clean Al(111), Cl atom (bonded to Mo, and to Al of the surface; one of 4 alike) of intact adsorbed MoCl5, coverage 0.91 per nm² by r2SCAN+rVV10 (remark: may be in another magnetic state) → r(Cl-Mo) 2.50 Å, bond length between adsorbate Cl and surface Al 2.34 Å, height z (z = 0 at the top heavy atom of the adsorbate-free surface) 2.6 Å
clean Co(0001), Cl atom (bonded to Mo, and to 2 Co of the surface; one of 2 alike) of intact adsorbed MoOCl4, coverage 1.19 per nm² by r2SCAN+rVV10 (remark: at best metastable, as a reacted form is lower) → r(Cl-Mo) 2.50 Å, shortest adsorbate–surface Cl–Co distance 2.42 Å, longest Cl–Co bond length to the surface 2.47 Å, height z (z = 0 at the top heavy atom of the adsorbate-free surface) 2.2 Å